Simulation summary

initially adsorbate-free Ru(0001) slab with Cl added at an areal density of 7.9 nm⁻², recoil ejection of Cl from the surface, one trajectory with 3.513 eV imparted along the outward normal to the topmost atom, Cl, held to the surface by 3 Cl-Ru bonds, 0.76 nm² surface cell at 0 K
functional: r2SCAN molecular dynamics
pull-back force on Cl at 13.79 fs: 1.90 eV/Å
pull-back force on Cl at 26.2 fs: 1.60 eV/Å
pull-back force on Cl at 44.26 fs: 1.11 eV/Å
pull-back force on Cl at 66.78 fs: 0.68 eV/Å
pull-back force on Cl at 88.73 fs: 0.30 eV/Å

Cl-modified Si(100) (3.4 Cl atoms/nm² added to the clean p(2×2) buckled-dimer surface), recoil ejection of Cl from the surface, outward normal impulse on an outermost chlorine atom bound to 1 surface silicon atom, recoil energy 5.085 eV, one trajectory in a 1.18 nm² simulation cell at 0 K
functional: r2SCAN molecular dynamics
pull-back force on Cl at 10.14 fs: 2.67 eV/Å
pull-back force on Cl at 22.5 fs: 2.35 eV/Å
pull-back force on Cl at 37.86 fs: 1.80 eV/Å
pull-back force on Cl at 57.89 fs: 0.95 eV/Å
pull-back force on Cl at 81.65 fs: 0.44 eV/Å

β-Si3N4(0001) with 6.0 NH2 and 6.0 NH per nm², then modified (NH2 replaced by Cl: 0.7 per nm²), recoil ejection of Cl from the surface, outward normal impulse on the chlorine atom, bound to 1 surface silicon atom and recessed 0.48 Å from the highest atom, recoil energy 6.45 eV, one trajectory in a 1.50 nm² cell at 0 K
functional: r2SCAN molecular dynamics
remark: the fragment may still share charge with the slab where its flight was stopped
pull-back force on Cl at 8.8 fs: 2.14 eV/Å
pull-back force on Cl at 19.3 fs: 1.84 eV/Å
pull-back force on Cl at 29.8 fs: 1.34 eV/Å
pull-back force on Cl at 40.3 fs: 0.95 eV/Å
pull-back force on Cl at 52.3 fs: 0.65 eV/Å

(111)-oriented Ge slab with each top Ge atom singly terminated by Cl, recoil ejection of Cl from the surface, outward normal impulse on an outermost chlorine atom bound to 1 surface germanium atom, recoil energy 3.943 eV, one trajectory in a 1.25 nm² simulation cell at 0 K
functional: r2SCAN molecular dynamics
pull-back force on Cl at 13.38 fs: 2.51 eV/Å
pull-back force on Cl at 25.88 fs: 2.04 eV/Å
pull-back force on Cl at 45.57 fs: 1.39 eV/Å
pull-back force on Cl at 71.47 fs: 0.50 eV/Å
pull-back force on Cl at 102.73 fs: 0.25 eV/Å